Compound & Symmetry & Theory & Remark & Result \\
\hline
ullmannite-type PdSbS & - & r2SCAN meta-GGA & - & average volume per atom 20 Å3/atom \\
Zn₂Ge₂As₃P & C2 & r2SCAN + spin-orbit coupling & The undoped crystal's own electrons and holes change the coefficient by 10 μV/K or more up to 10¹⁸ per cm³ at 900 K, and the second set's often at heavier doping and lower temperature too. Those values hang on the gap, and on giving electrons and holes the same relaxation time. r2SCAN usually makes a gap too narrow. HSE06 gives these bands a gap of 1.30 eV & undoped electrical conductivity over relaxation time along the best-conducting direction at 600 K 0.00079 ×10¹⁸ per Ω m s; undoped electrical conductivity over relaxation time along the best-conducting direction at 900 K 0.031 ×10¹⁸ per Ω m s; second-highest principal conductivity over scattering time at 600 K without doping 0.00074 ×10¹⁸ per Ω m s; second-highest principal conductivity over scattering time at 900 K without doping 0.030 ×10¹⁸ per Ω m s; electrical conductivity divided by relaxation time (undoped, third-best conducting axis, 600 K) 0.00074 ×10¹⁸ per Ω m s; electrical conductivity divided by relaxation time (undoped, third-best conducting axis, 900 K) 0.030 ×10¹⁸ per Ω m s \\
Cu(NH₃)₂Br & C2/c & r2SCAN+rVV10 and r2SCAN & - & band center of the strongest IR absorption 3344 cm^-1; absolute infrared intensity of the most intense band 1859 km/mol; total IR intensity 4625 km/mol; highest polar LO phonon frequency 3434 cm^-1 \\
Tl2PtCl6 & Fm-3m & r2SCAN+rVV10 & - & average phonon frequency of the Tl atoms 38 cm^-1; average phonon frequency of the Pt atoms 155 cm^-1; average phonon frequency of the Cl atoms 186 cm^-1 \\